Calculated properties

Formula, Symmetry, System, Theory, Remark, Principal ¹¹⁵In hyperfine coupling constant of smallest magnitude [MHz], Intermediate-magnitude principal value of the ¹¹⁵In hyperfine tensor [MHz], Largest-magnitude principal value of the ¹¹⁵In hyperfine tensor [MHz]
InGaZnO₄, No. 10, "Pt atom occupying a Ga lattice site (PtGa), Ga and Zn ordered in rows, charge 0, spin 1/2, about Cs symmetry, nucleus: In with 6 O at 2.14 to 2.23 Å, 3.64 Å from the atom with the most spin, mean of 2 alike", DFT-HSE06, the isotropic part lacks core polarization, -3.03, -3.77, -3.91
cubic In₂O₃, -, "Mn atom occupying an In lattice site (MnIn), charge 0, spin 2, on the In site with 6 O at a mean 2.19 Å, about C2 symmetry, nucleus: In with 6 O at 2.14 to 2.20 Å, 3.39 Å from the atom with the most spin, mean of 2 alike", DFT-HSE06, the isotropic part lacks core polarization, 8.55, 9.16, 10.4